{"compound": "trigonal TiNi₂Si₆", "space_group": "P3̄m1, no. 164", "method": "HSE", "density of states within about 0.2 eV of the Fermi level [states/eV per atom]": 0.296}
{"compound": "TaAgS2", "space_group": "P63/mmc", "system": "(10-10) surface, 8.5 Å film", "method": "r²SCAN", "mean distance to the nearest neighbour [Å]": 2.423, "distance between the film's outermost nuclei [Å]": 7.059, "shortest distance between two atoms [Å]": 2.395}
{"compound": "rhombohedral NbW₃Al₂N₆", "space_group": "R3, no. 146", "method": "PBEsol+SOC", "density of states within about 0.4 eV of the Fermi level [states/eV per atom]": 0.403}
{"compound": "CrMoPt2Pd2", "space_group": "Pmm2", "method": "MACE-MPA-0 (machine-learned potential)", "energy of formation [eV/atom]": -0.18}
{"compound": "monoclinic Co₃Se₄O₁₀Cl₂", "space_group": "C2/m, no. 12", "method": "PBEsol+DMFT", "largest lasting moment of a d shell in the paramagnet [μB]": 2.878, "largest instantaneous moment of a d shell [μB]": 2.901}
{"compound": "trigonal Rh₅Co₇", "space_group": "P3m1, no. 156", "system": "Ir_Co (site 1 of 7), 14.3% Ir", "method": "optB86b-vdW", "density of states within about 0.4 eV of the Fermi level [states/eV per atom]": 1.273, "spin polarisation near the Fermi level [%]": -10.48, "net spin moment of the cell [μB]": 11.38, "largest spin moment on one atom [μB]": 1.792}
{"compound": "Ba8Pt5", "space_group": "Amm2", "system": "neutral Ba vacancy (4-fold site), 26-atom cell, Pt-rich", "method": "rev-vdW-DF2", "remark": "doubtful: it includes the strain energy of another functional's geometry", "defect formation energy [eV]": 0.63}
{"compound": "tetragonal TaPd", "space_group": "P4/nmm, no. 129", "system": "Bi_Pd, 1 in 16", "method": "r2SCAN+SOC", "remark": "doubtful: it includes the strain energy of another functional's geometry", "substitution energy [eV]": 2.53}
{"compound": "tetragonal ordered Sn₀.₅Ge₀.₅O", "space_group": "P4/nmm, no. 129", "system": "Al_Sn, 1 in 8", "method": "r2SCAN+rVV10", "net spin moment of the cell [μB]": 1, "largest spin moment on one atom [μB]": 0.083}
{"compound": "tetragonal hafnium germanate", "space_group": "P4/nbm, no. 125", "method": "r²SCAN", "density [g/cm³]": 8.625, "mean distance to the nearest neighbour [Å]": 1.853, "lattice constant a [Å]": 5.088, "lattice constant c [Å]": 4.688, "mean distance from Ge to its 6 nearest neighbours [Å]": 2.046, "mean distance from Hf to its 6 nearest neighbours [Å]": 2.186}
{"compound": "(110)-oriented tetragonal Ti₂V₂Ir surface", "space_group": "I4/mmm, no. 139", "system": "4.3 Å film", "method": "r²SCAN", "mean distance to the nearest neighbour [Å]": 2.409, "distance between the film's outermost nuclei [Å]": 2.326, "shortest distance between two atoms [Å]": 2.194}
{"compound": "HfW2MoSi7As", "space_group": "Amm2", "system": "middle pair", "method": "WC", "density of states within about 0.4 eV of the Fermi level [states/eV per atom]": 0.276}